First-principles data

GGA-PBEsol gives ordered Ge0.875Sn0.125 (P3m1) (biaxial ε∥ = +3%, (0001) plane) a lattice constant a of 4.210 Å, a lattice constant c of 13.29 Å, a density of 5.103 g/cm³, a mean distance to the nearest neighbour of 2.507 Å, a shortest distance from Ge to its first shell of neighbours of 2.466 Å and a longest distance from Ge to its first shell of neighbours of 2.641 Å.
GGA-PBEsol gives Co3Ge2Se2 (R-3m) (-1.2% uniaxial strain parallel to [0001]) a lattice constant a of 5.160 Å, a lattice constant c of 12.92 Å, a density of 8.030 g/cm³, a mean distance to the nearest neighbour of 2.339 Å, a shortest distance from Co to its first shell of neighbours of 2.235 Å and a longest distance from Co to its first shell of neighbours of 2.235 Å.